scalar-relativistic r2SCAN run on single gas-phase pair of neutral K and Br atoms, lowest-energy spin-unrestricted solution found finished: number of unpaired electrons (nα − nβ) at r = 0.5 Å = 2, number of unpaired electrons (nα − nβ) at r = 0.6 Å = 2, number of unpaired electrons (nα − nβ) at r = 0.7 Å = 2, number of unpaired electrons (nα − nβ) at r = 0.8 Å = 2, number of unpaired electrons (nα − nβ) at r = 0.9 Å = 2, number of unpaired electrons (nα − nβ) at r = 1 Å = 2
scalar-relativistic CCSD(T) run on single gas-phase pair of neutral Sc and Kr atoms, lowest-energy spin-unrestricted solution found (remark: unlike r2SCAN's) finished: number of unpaired electrons (nα − nβ) at r = 1.1 Å = 3, number of unpaired electrons (nα − nβ) at r = 1.2 Å = 1
scalar-relativistic CCSD(T) run on single gas-phase pair of neutral S and Cl atoms, lowest-energy spin-unrestricted solution found (remark: unlike r2SCAN's) finished: number of unpaired electrons (nα − nβ) at r = 0.7 Å = 1
scalar-relativistic Hartree-Fock run on an isolated pair of neutral Ba and Os atoms, lowest electronic state found, spin-unrestricted (remark: unlike r2SCAN's) finished: number of unpaired electrons (nα − nβ) at r = 0.8 Å = 2, number of unpaired electrons (nα − nβ) at r = 1 Å = 2, number of unpaired electrons (nα − nβ) at r = 1.8 Å = 2
scalar-relativistic r2SCAN run on single gas-phase pair of neutral Ca and Ge atoms, lowest-energy spin-unrestricted solution found finished: number of unpaired electrons (nα − nβ) at r = 1.2 Å = 0.00, number of unpaired electrons (nα − nβ) at r = 1.3 Å = 0.00, number of unpaired electrons (nα − nβ) at r = 1.4 Å = 0.00, number of unpaired electrons (nα − nβ) at r = 1.5 Å = 0.00, number of unpaired electrons (nα − nβ) at r = 1.6 Å = 0.00, number of unpaired electrons (nα − nβ) at r = 1.8 Å = 0.00
scalar-relativistic MP2 run on single gas-phase pair of neutral Sb and Tl atoms, lowest-energy spin-unrestricted solution found (remark: unlike r2SCAN's) finished: number of unpaired electrons (nα − nβ) at r = 2.2 Å = 0.00
scalar-relativistic PBE0 run on single gas-phase pair of neutral Se and Te atoms, lowest-energy spin-unrestricted solution found (remark: unlike r2SCAN's) finished: number of unpaired electrons (nα − nβ) at r = 0.35 Å = 2, number of unpaired electrons (nα − nβ) at r = 0.4 Å = 2, number of unpaired electrons (nα − nβ) at r = 0.6 Å = 2
scalar-relativistic PBE0 run on single gas-phase pair of neutral H and Ta atoms, lowest-energy spin-unrestricted solution found (remark: unlike r2SCAN's) finished: number of unpaired electrons (nα − nβ) at r = 0.4 Å = 4, number of unpaired electrons (nα − nβ) at r = 0.9 Å = 2, number of unpaired electrons (nα − nβ) at r = 1 Å = 2, number of unpaired electrons (nα − nβ) at r = 1.1 Å = 2, number of unpaired electrons (nα − nβ) at r = 1.2 Å = 2
scalar-relativistic r2SCAN run on single gas-phase pair of neutral Cu and Sn atoms, lowest-energy spin-unrestricted solution found finished: number of unpaired electrons (nα − nβ) at r = 0.3 Å = 1, number of unpaired electrons (nα − nβ) at r = 0.35 Å = 1, number of unpaired electrons (nα − nβ) at r = 0.4 Å = 1, number of unpaired electrons (nα − nβ) at r = 0.45 Å = 1, number of unpaired electrons (nα − nβ) at r = 0.5 Å = 1, number of unpaired electrons (nα − nβ) at r = 0.6 Å = 1
scalar-relativistic Hartree-Fock run on single gas-phase pair of neutral Br and Hg atoms, lowest-energy spin-unrestricted solution found (remark: unlike r2SCAN's) finished: number of unpaired electrons (nα − nβ) at r = 0.35 Å = 3
scalar-relativistic r2SCAN run on single gas-phase pair of neutral B and Y atoms, lowest-energy spin-unrestricted solution found finished: number of unpaired electrons (nα − nβ) at r = 1.5 Å = 0.00, number of unpaired electrons (nα − nβ) at r = 1.6 Å = 0.00, number of unpaired electrons (nα − nβ) at r = 1.8 Å = 2, number of unpaired electrons (nα − nβ) at r = 2 Å = 4
scalar-relativistic Hartree-Fock run on single gas-phase pair of neutral Al and Si atoms, lowest-energy spin-unrestricted solution found (remark: unlike r2SCAN's) finished: number of unpaired electrons (nα − nβ) at r = 0.125 Å = 1, number of unpaired electrons (nα − nβ) at r = 1.8 Å = 3
scalar-relativistic MP2 run on single gas-phase pair of neutral Ca and La atoms, lowest-energy spin-unrestricted solution found (remark: less sure, as one determinant describes the pair poorly; unlike r2SCAN's) finished: number of unpaired electrons (nα − nβ) at r = 2.2 Å = 1, number of unpaired electrons (nα − nβ) at r = 2.4 Å = 1
scalar-relativistic r2SCAN run on single gas-phase pair of neutral Ti and Kr atoms, lowest-energy spin-unrestricted solution found (remark: spin-contaminated, so the true ground state's may differ) finished: number of unpaired electrons (nα − nβ) at r = 1.2 Å = 0.00, number of unpaired electrons (nα − nβ) at r = 1.3 Å = 0.00, number of unpaired electrons (nα − nβ) at r = 1.4 Å = 0.00
scalar-relativistic r2SCAN run on single gas-phase pair of neutral V and Bi atoms, lowest-energy spin-unrestricted solution found (remark: spin-contaminated, so the true ground state's may differ) finished: number of unpaired electrons (nα − nβ) at r = 0.5 Å = 0.00, number of unpaired electrons (nα − nβ) at r = 2 Å = 2, number of unpaired electrons (nα − nβ) at r = 2.2 Å = 2, number of unpaired electrons (nα − nβ) at r = 2.4 Å = 2
scalar-relativistic CCSD(T) run on single gas-phase pair of neutral O and Ta atoms, lowest-energy spin-unrestricted solution found (remark: unlike r2SCAN's) finished: number of unpaired electrons (nα − nβ) at r = 0.8 Å = 3